Computed values

Formula  Space group  System  Theory  Remark  Theoretical band gap E_g [eV]  lab value
K2MnF4  I4/mmm  -  hybrid DFT (HSE06)  -  4.83  -
ScAlP2  P3m1  at 4 GPa  DFT (r2SCAN)  -  1.89  -
WSe2 (tungsten(IV) selenide)  -  2D sheet  HSEsol  -  2.27  -
magnesioferrite (magnesium ferrite)  -  on the lattice of MnFe2O4  DFT-PBE  -  0.00  -
pyrochlore Lu2Hf2O7  Fd-3m  -  hybrid DFT (HSE06)  -  4.25  -
ordered GaSe0.75S0.25  P3m1, No. 156  -  GW (G0W0@PBE)  -  1.76  -
LaLuAl2O6  P4/mmm, No. 123  at 2.5 GPa  DFT (r2SCAN)  -  3.75  -
WMoP2Cl2  P-6m2  at 1.5 GPa  DFT (LDA)  -  0.00  -
ordered TiSi0.5Ge0.5O4  Imm2, No. 44  -  mBJ  -  2.91  -
ordered SnPb2Se1.5Te1.5  Cm, No. 8  -  DFT-PBEsol  doubtful: the gap is so narrow that the bands may be crossed or inverted  0.13  -
ZrO2 (zirconium oxide)  Pca2_1, No. 29  -  HSE06@PBE  -  5.87  ZrO2 (phase not stated): band gap = 5.8 eV (gate oxide)
ordered Li3OCl0.5Br0.5  P4/mmm, No. 123  +1% biaxial strain in the (001) plane  DFT (r2SCAN)  -  5.33  -